We ran HISS on a pair made of interstitial fluorine and magnesium at the zinc position in indium gallium zinc oxide in P2/m (ordered cations, spin moment of 1 μB in the 0 charge state and 0 μB in the -1 charge state) (remark: the same atoms are lower as another defect; such values missed their lab check) and found that its Franck–Condon shift dFC in charge state 0, from the geometry of charge state -1 is 1.40 eV, its electron–phonon coupling strength (Huang–Rhys factor) in charge state 0, from the geometry of charge state -1 is 56, its energy of the effective phonon mode at charge 0, 1D configuration coordinate for the 0/-1 transition is 22 meV, its Franck–Condon shift dFC in charge state -1, from the geometry of charge state 0 is 1.93 eV, its electron–phonon coupling strength (Huang–Rhys factor) in charge state -1, from the geometry of charge state 0 is 52 and its energy of the effective phonon mode at charge -1, 1D configuration coordinate for the 0/-1 transition is 35 meV.
We ran LAK on r2SCAN geometries on an O atom (bonded to 1 In and 3 Zn; 3.53 Å from the defect) at an O vacancy (charge +2; the missing O was bonded to 1 In and 3 Zn; nearest metals Zn at 2.3 Å, Zn at 2.3 Å, Zn at 2.5 Å, In at 2.5 Å and Zn at 3.1 Å) in a-In-Zn-O (cation ratio In:Zn = 1:3) (remark: such values missed their lab check; a learned potential made the glass; includes a lasting rearrangement of the glass) and found that its nuclear quadrupole coupling constant C_Q of ¹⁷O is -2.86 MHz.
We ran DFT (r2SCAN) on a Ge vacancy with added 4 H near the interface of pseudomorphic Si0.5Ge0.5 on Si(001) (3.5 Å from interface 1 on the Si₀.₅Ge₀.₅ side) (remark: one site in one model; not checked against measurements) and found that its final-minus-initial energy of the passivation reaction, exchanging atoms with molecular H₂, at EF = Ev + Eg/2 of Si₀.₅Ge₀.₅ is -1.62 eV.
When one Zn atom filling a single Ti vacancy 0.4 Å beneath the Si/Ti-terminated (210) facet of TiSi (unit-cell axes b < c < a) is calculated with r2SCAN+rVV10 on rescaled rev-vdW-DF2 geometries (remark: the same calculation in rev-vdW-DF2 missed its lab check on pure metals), the substitution energy of Zn for Ti relative to bulk Zn and bulk Ti is 1.52 eV and the energy change on moving the impurity to this site from an equivalent site 5.1 Å below the surface is -1.84 eV.
We ran rev-vdW-DF2 on MoCp2 adsorbed on Si-terminated Mo5Si3(110) and found that its d_min(Mo–Si), adsorbate Mo to surface Si is 2.49 angstrom, its shortest molybdenum-molybdenum bond from adsorbate to surface is 3.31 angstrom, its d_min(C–Mo), adsorbate C to surface Mo is 2.22 angstrom, its d_min(H–Mo), adsorbate H to surface Mo is 1.93 angstrom, its longest intra-adsorbate Mo-C bond length is 2.46 angstrom and its maximum C-C bond length within the adsorbate is 1.50 angstrom.
When a wurtzite AlN(0001) capacitor with short-circuited Pt(111) electrodes (8 cation planes thick, fcc Pt strained to fit the film, abrupt single-domain model, with 2/3 N added for each outermost cation at its top interface, polarized toward the top interface) is calculated with r2SCAN+rVV10 (remark: not checked against measurements; an electrode reconstructed), the Pz(mid-film structure) − Pz(layered hexagonal) at zero field is 134.6 μC/cm², the D at the film center is 134.0 μC/cm² and the through-thickness strain in the middle of the film relative to bulk strained to the same in-plane lattice is 0.0 %.
When the intermediate in the aqueous cleavage of the Si-N bond of SiF₃-NHSiH₃ (a cluster model of silicon nitride) by OH⁻ (1 further explicit water, etchant at 1 mol/L, associative path; at this point: adduct) is calculated with ωB97M-V/SMD//B3LYP-D4, the bond order (Wiberg) of the Si–N linkage to the departing fragment is 0.75, the partial charge on the central Si from IAO population analysis is 1.96 e, the leaving N atom charge (IAO) is -1.20 e and the Wiberg bond index of the newly formed Si–O bond is 0.67.
When Ru substituting for W at the coincidence interface of tetragonal WSi2(110) with Ta-terminated WC-type TaN(0001) (one solute atom per 0.71 nm², matched at 4:9 surface cells, rotated by 0.2°, TaN strained by 3.1% and 2.3%) is calculated with DFT-PBEsol (remark: the same calculation in r2SCAN missed its lab check; an idealized interface, with no sites tried inside the TaN; the conductor would break within itself first), the change in ideal work of separation per segregant atom, Rice-Wang thermodynamic model, segregant on the TaN fracture surface (negative if embrittling) is 2.08 eV.
When the etch step (*Ge)2GeI2 + HI(g) → (*Ge)GeI3 + *GeH (HI breaking the Ge-Ge back bond; once the site has reacted with 1 HI) on Ge(111), with one H on each top Ge atom (1.25 nm² cell) is calculated with HSE06-D3(BJ)//r2SCAN+rVV10 (remark: not checked against measurements), the reactant adsorption energy before reaction (negative means binding) is -0.39 eV and the ΔE from the separated reactants to the product is -0.24 eV.
When an In atom (bonded to 5 O at 2.07 to 2.32 Å) in a-In-Zn-O (cation ratio In:Zn = 5:1) (melt-quench model no. 6, without defects) is calculated with HSE06 on r2SCAN geometries (remark: such values missed their lab check, which had only other elements; a learned potential made the glass), the ¹¹⁵In quadrupolar coupling constant C_Q is -264 MHz.
We ran DFT (r2SCAN) on an excess nitrogen atom in a-Ru₈₀P₂₀ (avg. over cells, w/o ZPE) (remark: not checked against measurements; for H in metallic glasses such barriers are mostly above the measured ones; a learned potential made the glass) and found that its permeation activation energy EP per atom with respect to N₂ gas is 1.75 eV and its diffusion activation energy ED is 1.33 eV.
We ran r2SCAN on HSE06 geometries on a pair made of substitutional tellurium and substitutional selenium in diamond cubic elemental silicon in Fd-3m (charge +1, spin 1/2, about C3v symmetry, nucleus: Si with 3 Si at 2.33 to 2.35 Å and 1 Te at 2.57 Å, 4.83 Å from the atom with the most spin, mean of 3 alike) (remark: probably depends on the cell's size; sensitive to the k-mesh) and found that its spin-up minus spin-down electron count in the atom's Voronoi cell is 0.015 electrons.
When a short-circuited TaN(111)/Hf₀.₅Zr₀.₅O₂(001)/TaN(111) capacitor with a polar Pca2_1 film and Ta-terminated electrodes (8 cation planes thick, ordered alloy, rock-salt TaN strained to fit the film, abrupt single-domain model, polarization counted from cubic fluorite, with 1/2 O added and 1/2 H added for each outermost cation at its top interface, polarized away from the top interface) is calculated with r2SCAN+rVV10 (remark: not checked against measurements; an electrode reconstructed), the out-of-plane polarization at the film center normalized to the bulk value is 124 %.
We ran r2SCAN molecular dynamics on the recoil ejection of S from the surface of reconstructed clean m-HfO₂(001) surface, subsequently with S substituted for O at 11.4 nm⁻² (outward normal impulse on the sulfur atom, bound to the surface via 6 hafnium neighbors and recessed 1.84 Å from the highest atom, recoil energy 10.09 eV, one trajectory in a 1.06 nm² cell at 0 K) and found that its peak retarding force on the recoiling sulfur atom is 3.84 eV/Å, its vertical rise Δz of S at maximum force is 1.70 angstrom, its polar emission angle as the S comes clear of the surface is 61 degrees, its parallel kinetic energy E∥ of S on clearing the surface is 0.55 eV, its substrate kinetic energy as the sulfur atom escapes from the surface is 1.70 eV and its maximum substrate atom displacement at the moment of S escape is 0.44 angstrom.
We ran PBEsol ΔSCF on r2SCAN geometries on Al on Ga's site next to Sn on Ga's site in β-Ga2O3 in C2/m (charge +1, on the Ga site with 6 O at 1.94 to 2.07 Å, atom: Sn with 6 O at 2.01 to 2.11 Å, part of the defect) (remark: such values missed their lab check, which had only other elements) and found that its ΔEB(Sn 3d) relative to Sn_Ga (q = +1) is 0.03 eV.
When interstitial P in IrSi in Pnma (most stable site, P takes a site of Si and pushes that atom out, P next to 6 Ir and 2 Si, host Si displaced off the lattice sites, P taken from P2 gas) is calculated with DFT (r2SCAN) (remark: not checked against measurements; the lowest interstitial has a host atom off its site, which may take a high barrier to reach; in the undisturbed crystal it would dissolve less, bind to vacancies more strongly and perhaps move faster), the E_sol (no ZPE) is 1.02 eV and the heat of solution with zero-point correction is 1.06 eV.
We ran ωB97M-V/SMD//B3LYP-D4 with no outer waters on the aqueous species Fe(C₅H₈NO₄)(OH)(H₂O)₃⁺ (octahedral, sextet, ligand bound by 1 amine N and 1 carboxyl O, protonated at carboxyl O; ligand, in any protonation state: L-glutamate) and found that its Fe charge in Knizia's intrinsic atomic orbital scheme is 1.89 e, its intrinsic atomic orbital charge on the L-glutamate ligand is -0.55 e, its IAO group charge averaged over the water ligands is 0.09 e, its sum of IAO atomic charges over the OH ligand is -0.60 e, its partial charge on the most positive H atom from intrinsic atomic orbital analysis is 0.442 e and its Nα − Nβ on Fe is 4.29.
When the reaction Al* + 3 F* + 2 pyridine(g) → Al vacancy + AlF3(py)2(g) (py = pyridine) at a top Al atom (originally bonded to 5 F) on α-phase AlF₃(11-20) (A = 1.39 nm² per surface cell) is calculated with ωB97M-V//r2SCAN+rVV10 (remark: not checked against measurements), the overall reaction energy per atom removed is 1.28 eV.
When a free-standing (111) film of 6 cation layers cut from polar orthorhombic (Pca21) Hf0.5Zr0.5O2 (polar axis c, Hf and Zr in alternate planes, with 1 × (OH⁻ added on the positive face and H⁺ added on the negative face), doped with 1 Sr for Hf and 1 O vacancy per 45 Å² cell, dopants in the outermost cation layer at the polarization's negative face) is calculated with LDA on r2SCAN+rVV10 geometries (remark: not checked against measurements; includes a lasting rearrangement of the host; sensitive to the arrangement of H), the doping-induced change in the vacuum level difference (positive polar surface minus negative polar surface) is 0.76 eV.
We ran HISS on a Ga vacancy near the interface between HfO₂ and GaN(0001) (6.1 Å into the GaN from interface 1 (Ga-face (0001) GaN against HfO₂), site bonded to 4 N) (remark: one site in one model; a metastable level in HSE06; not converged with the cell's size; the same calculation in HSE06 missed its lab check) and found that its ε(-2/-3) − E_VBM, GaN is 2.18 eV.
When a vacancy of Ti in anatase TiO2 in I41/amd (net spin 0 μB at charge -2 and 1 μB at charge -3, in a metastable form at charge -2) is calculated with hybrid DFT (HSE06) (remark: one charge is never the lowest (negative U); a lower electronic state was found; such values missed their lab check), the Franck–Condon shift dFC in charge state -2, from the geometry of charge state -3 is 2.48 eV.
We ran hybrid DFT (HSE06) on Cu on Al's site in α-Al2O3 in R-3c (net spin 1 μB at charge +1 and 2 μB at charge 0) (remark: such energies were too low in their lab check) and found that its photon energy of vertical emission on electron capture at charge +1, if radiative is 6.84 eV and its vertical photoionization energy for hole emission from charge state +1 is 1.28 eV.
When interstitially incorporated Ir in H-containing amorphous SiOCN (11% H) (EF at midgap) is calculated with DFT (r2SCAN) (remark: not checked against measurements; the glass is a bond-switching model), the stable charge state q is 0.00 e.
We ran ωB97M-V/SMD//B3LYP-D4 with 12 explicit outer waters and a learned potential's vibrations on the aqueous conversion of [Pb(H2PO4)2(H2O)3] (square pyramidal, singlet, ligand bound by 2 phosphoryl O, protonated at phosphoryl O ×4) to [Pb(H2PO4)2(H2O)2] (seesaw, singlet, ligand bound by 2 phosphoryl O, protonated at phosphoryl O ×4) (balanced by liquid water; ligand, in any protonation state: phosphate) (remark: not checked against measurements; unsure by about 10 kJ/mol) and found that its standard Gibbs energy change (ΔG°, 25 °C) is 13.0 kJ mol⁻¹.
We ran r2SCAN+rVV10 with HSE06 band edges on chromium at the antimony position in orthorhombic diantimony trisulfide (Wyckoff position 4c, coordinated by 5 S at an average distance of 2.70 Å) (remark: a further charge may be stable; this method missed its lab check) and found that its highest stable charge q is 0.00 e.
We ran HISS + one-dimensional multiphonon theory with HSE06 coupling on a pair made of a vacancy on the nitrogen sublattice and arsenic at the nitrogen position in hexagonal gallium mononitride (μ_tot(q = 0) = 1 μB, μ_tot(q = -1) = 0 μB) (remark: such values missed their lab check badly, and real capture can be far faster) and found that its direct nonradiative multiphonon electron capture cross section at T = 300 K, initial charge state 0 is 1.7e-15 cm².
We ran RPBE ΔSCF on r2SCAN+rVV10 geometries on an F atom (bonded to C; F-C 1.35 Å; one of 4 alike) of intact adsorbed hexafluorobutadiene on clean Rh(111) (coverage = 1.01/nm2) (remark: not checked against measurements) and found that its EB(F 1s) plus adsorbate-free surface work function, minus EB of F bonded to C in gaseous C₄F₆ (F–C 1.31 Å) is -4.19 eV.
We ran DFT-PBEsol on titanium monoaluminide in P4/mmm (L1_0 phase under (100) equibiaxial tension with the out-of-plane stress relaxed) (remark: not checked against measurements) and found that its biaxial σ_ideal (true stress, first peak) is 9.02 GPa and its biaxial engineering strain at peak stress is 9.6 %.
We ran harmonic transition-state theory on RPBE//rev-vdW-DF2 on the reaction AlH2Cl* → AlHCl* + H* on Al-terminated Ni2Al3(10-11) and found that its lg(k_fwd/s⁻¹) at 200 °C is 10.3, its lg(k_fwd/s⁻¹) at 300 °C is 10.8, its lg(k_fwd/s⁻¹) at 400 °C is 11.2, its log10(k_rev/s⁻¹) at 300 °C, per site at unit coverages is 8.5 and its log10 of the reaction probability per gas-surface collision at 300 °C is 0.0.
We ran DFT (r2SCAN) on HfOsP in P-62m (remark: not checked against measurements; the phonons aren't converged; the lattice has imaginary phonons at 295 K in one or more functionals) and found that its ρλ along the a axis at constant λ is 30.5 ×10⁻¹⁶ Ω m², its resistivity–mean free path product for transport along c, constant-λ approximation is 8.14 ×10⁻¹⁶ Ω m² and its ρλ averaged over directions at constant λ is 15.9 ×10⁻¹⁶ Ω m².
We ran binary-encounter-Bethe (BEB) theory on G0W0 levels//ωB97X-D3(BJ) on gaseous Al(iBu)3 (name: triisobutylaluminium (TIBA)) (remark: not checked against measurements) and found that its total electron-impact ionization cross section Q_ion(70 eV) is 39.6 Å², its total electron-impact ionization cross section Q_ion(100 eV) is 38.1 Å², its total electron-impact ionization cross section Q_ion(200 eV) is 29.5 Å², its total electron-impact ionization cross section Q_ion(500 eV) is 17.0 Å² and its total electron-impact ionization cross section Q_ion(1000 eV) is 10.2 Å².
When OH⁻-mediated Si–O bond scission in the SiO₂ model cluster SiF₃-OSi(OH)₃ in water (+1 explicit H₂O, etchant 1 mol/L, alternative associative pathway (not the lowest-barrier one found)) is calculated with LC-ωPBE-D3(BJ)/SMD//B3LYP-D4 (remark: this method missed its lab check; with so few waters the barrier may be far off), the overall free-energy barrier ΔG‡ (25 °C, largest climb from the reactants or any earlier minimum) is 93.2 kJ mol⁻¹.